Computed values

We ran DFT (LDA) on the (11-20) surface of ZnMoN2 [P63/mmc] (7.2 Å film) (remark: doubtful: it includes the strain energy of another functional's geometry) and found that its surface energy is 2.96 J/m².
When a (110)-oriented tetragonal Sc4Zr5 surface [I4/mmm] (d_slab = 20.2 Å) is calculated with DFT (LDA) (remark: doubtful: it includes the strain energy of another functional's geometry), the surface energy is 1.38 J/m².
When a (11-20)-oriented hexagonal Li2S surface [P63/mmc] (d_slab = 9.7 Å) is calculated with LAK (remark: doubtful: it includes the strain energy of another functional's geometry), the surface energy is 0.54 J/m².
We ran BEEF-vdW on a (110)-oriented tetragonal Sn4BiTe5 surface [I4/m] (d_slab = 7.0 Å) (remark: doubtful: it includes the strain energy of another functional's geometry) and found that its surface energy is 0.27 J/m².
When the (11-20) surface of SrMgAg2Zn2 [P-3m1] (9.0 Å film) is calculated with DFT (r2SCAN), the surface energy is 0.89 J/m².
When a (010)-oriented monoclinic AgCdInSe3 surface [Cm] (d_slab = 4.3 Å) is calculated with DFT-PBEsol, the surface energy is 0.28 J/m².
We ran DFT (r2SCAN) on a (10-11)-oriented rhombohedral YScO3 surface [R-3] (d_slab = 4.5 Å) and found that its surface energy is 1.52 J/m².
When a (11-20)-oriented trigonal RbCdIrCl6 surface [P312] (d_slab = 9.8 Å) is calculated with r²SCAN+rVV10, the surface energy is 0.48 J/m².